Crystal & Symmetry & Case & Method & Remark & Result & experimental value \\
\hline
gaseous Pb(OH)2 & - & name: dihydroxolead & ωB97M-V without VV10//ωB97X-D3(BJ) & - & dipole moment 3.61 D & - \\
L12 TaRh3 & Pm-3m & - & RPBE & - & lattice constant a 3.9141 Å & a = 3.86 Å (L1_2) \\
the gas-phase reaction Si(CH3)3(OCH3) + Si(O)(OSiH3)3 → Si(CH3)3(OCH2) + Si(OH)(OSiH3)3 & - & second reactant: a molecular model of a non-bridging oxygen, which is an Si-O radical; surface modeled: silica & ωB97X-D3(BJ) & - & O-H distance (new bond in the second product) 0.96 Å; O-H Mayer bond order (new bond in the second product) 0.93; Hirshfeld charge on the O at the reaction site in the second product -0.31 e & - \\
non-crystalline SiC hydrogenated to 42 at.% H (cell formula Si$_{40}$C$_{44}$H$_{60}$) & - & reaction Si-H + HF → Si-F + H2 of one molecule with one Si-H bond, at one 1.48 Å bond picked as typical, with the attacked Si bonded to 1 H and 3 C, and the leaving H to 1 Si, in the product & r2SCAN+rVV10 & the glass is a bond-switching model & distance from the attacked Si to the molecule's F 1.63 Å & - \\
gas-phase reaction AsCl2(OiPr) → AsCl2 + OiPr & - & - & a collision-limit estimate on CCSD(T)//PBE0-D3(BJ) & not checked against measurements & log10 of an upper bound on the high-pressure rate constant in s⁻¹ (200 °C) -15.8; log10 of an upper bound on the high-pressure rate constant in s⁻¹ (300 °C) -9.5; log10 of an upper bound on the high-pressure rate constant in s⁻¹ (400 °C) -5.2 & - \\
NH$_2$/NH-terminated amorphous Si$_3$N$_4$ (4.3 NH$_2$/nm², 4.3 NH/nm²) & - & reaction [C2H3O2]* + Mo(CO)6 → [C2H3O2]Mo(CO)5* + CO at a full inhibitor layer of acetic acid (bound by AcOH + NH2* → C2H3O2* + NH3; 4.3 per nm²), less one molecule per cell,, 1.16 nm² cell, gas at 10 Pa & transition-state theory on r2SCAN+rVV10 & not checked against measurements; its edge-sharing tetrahedra may be unusually reactive; one patch of a glass that a learned potential made; the slab has a lower form; with estimated vibrations & Arrhenius activation energy of the reaction from the adsorbed state (250 °C) 1.18 eV; log10 of the prefactor of the reaction from the adsorbed state in s⁻¹ (250 °C) 12.8; log10 of the rate constant of the reaction from the adsorbed state in s⁻¹ (250 °C) 1.5; log10 of the reverse rate constant in s⁻¹ (250 °C) 7.5; log10 of the reaction probability per collision (250 °C) -10.0 & - \\
amorphous Al2O3 between Mo(110) electrodes with 6.2 more O per nm² & - & O atom (bonded to 1 Si at 1.64 Å and 2 Al at 1.82 to 1.95 Å; bonded to the added Si; 3.9 Å into the amorphous Al2O3 from the electrode's outer plane) at Si on Al's site (2.9 Å into the amorphous Al2O3 from the electrode's outer plane) in a stack & LAK ΔSCF on r2SCAN geometries & atoms' shifts narrowly missed their lab check; one small model of the interface; the stack has a lower, rebuilt form; includes a wider rearrangement of the stack; the oxide's binding energies are probably too high & core-level O 1s binding energy (from the Fermi level, calibrated to one measured line) 533.71 eV & - \\
zinc-blende SiGe & - & manganese interstitial defect, an ordered alloy, in its lowest form at each charge & HSE06 hybrid DFT & the spin is unsure; not checked against measurements & lowest principal value of the elastic dipole (positive if it expands the crystal) (charge 0) 2.3 eV; middle principal value of the elastic dipole (positive if it expands the crystal) (charge 0) 2.3 eV; highest principal value of the elastic dipole (positive if it expands the crystal) (charge 0) 4.7 eV & - \\
amorphous SiO$_2$ with 4.1 OH groups/nm² & - & C atom (in a molecule with no bond to the surface; bonded to 3 H and N; one of 4 alike) of intact adsorbed Zr(NEtMe)4, coverage 0.69 per nm² & r2SCAN ΔSCF on r2SCAN+rVV10 geometries & its lab check passed, but had no case like this; one small patch, and a learned potential made the glass; the surface is metastable, as it has a lower form; at best metastable, as a reacted form is lower & core-level C 1s binding energy (from the vacuum level of the adsorbate-free surface, calibrated to one measured line) 291.03 eV & - \\
amorphous In-Ga-Zn oxide (In:Ga:Zn = 2:1:1) & - & O atom (bonded to 3 In and 1 Zn; 3.25 Å from the defect) at interstitial H (charge -1; as a hydroxyl; nearest metals Ga at 2.3 Å, Zn at 2.5 Å, In at 2.7 Å, In at 2.8 Å and Zn at 2.8 Å) & LAK on r2SCAN geometries & such values missed their lab check; a learned potential made the glass; it may ionize in a larger cell; metals trap two of the electrons, and in HSE06 such forms are almost never as stable as charge +1; includes a lasting rearrangement of the glass & quadrupole coupling C_Q of ¹⁷O 3.17 MHz & - \\
gas-phase negative ion formation via e⁻ + CH$_3$CF$_3$ → CF$_3$CH$_2$⁻ + H & - & parent molecule: 1,1,1-trifluoroethane & ωB97M-V//ωB97X-D3(BJ) & not checked against measurements & thermochemical threshold energy at 0 K 3.01 eV & - \\
HCl adsorbed on bare Ta(110) & - & coverage 0.81 per nm², intact & r2SCAN+rVV10 & this method missed its lab check; at best metastable, as a reacted form is lower in r2SCAN+rVV10 & adsorption energy (negative if bound) -0.35 eV & - \\
Si–N bond cleavage in the silicon nitride cluster model Si(NH$_2$)$_3$-N(SiH$_3$)$_2$ by two HF molecules in aqueous solution & - & 3 further explicit waters, etchant at 1 mol/L, its parts already together, associative path & ωB97M-V/C-PCM//B3LYP-D4 & this method missed its lab check & Gibbs energy of the third intermediate relative to the separated reactants (adduct, 25 °C) -90.6 kJ/mol; Gibbs energy of the fourth transition state relative to the separated reactants (2 H transfers, 25 °C) -10.6 kJ/mol; Gibbs energy of the fourth intermediate relative to the separated reactants (adduct, 25 °C) -27.7 kJ/mol; Gibbs energy of the fifth transition state relative to the separated reactants (Si-N breaks, 25 °C) -22.5 kJ/mol; Gibbs energy of the product complex relative to the separated reactants (25 °C) -98.8 kJ/mol & - \\
bare TiN (100) substrate & - & C atom (bonded to 2 C and O, and to Ti of the surface) of intact adsorbed hexafluoroacetylacetone (enol), coverage 0.86 per nm² & r2SCAN+rVV10 & at best metastable, as a reacted form is lower & shortest bond length C-C 1.46 Å; longest bond length C-C 1.50 Å; bond length C-O 1.47 Å; bond length C-Ti (to the surface) 2.33 Å; height above the adsorbate-free surface's top heavy atom 2.1 Å & - \\
pristine Cu(111) & - & Cl atom (bonded to Mo, and to Cu of the surface) of intact adsorbed MoO2Cl2, coverage 1.14 per nm² & RPBE ΔSCF on r2SCAN+rVV10 geometries & its lab check passed, but had no case like this; partly dissociated, with a bond stretched by over 18%; at best metastable, as a reacted form is lower & core-level Cl 2p3/2 binding energy (from the Fermi level, calibrated to one measured line) 198.69 eV & - \\
HCHO(ads) → CH$_2$(ads) + O(ads) on Si-terminated CoSi$_2$(111) & - & - & harmonic transition-state theory on rev-vdW-DF2 & this method missed its lab check on barriers & log10 of the forward rate constant in s⁻¹ (200 °C) 7.9; log10 of the forward rate constant in s⁻¹ (300 °C) 8.9; log10 of the forward rate constant in s⁻¹ (400 °C) 9.5; log10 of the backward rate constant in s⁻¹ (300 °C, per site at unit coverages) 4.1; log10 of the reaction probability per collision from the gas (300 °C) 0.0 & - \\